- TaNbO5 [Pmn21], As substituting for O (next to 2 Nb and 1 Ta), 1 in 20: PW91 (remark: doubtful: it includes the strain energy of another functional's geometry) substitution energy E_sub 6.83 eV
- Br₃CsPb (010) [Pnma, #62], 6.7 Å film: DFT-LDA surface energy per unit area 0.28 J m-2
- Al₂HgS₄ [I4₁/amd, #141]: GGA-PBE calculated largest gap near EF 1.274 eV, calculated E_LUMO − E_HOMO 1.274 eV
- ordered In₁.₅Al₀.₅O₃ [Cm, #8]: RPBE (remark: doubtful: it includes the strain energy of another functional's geometry) E_f -1.61 eV per atom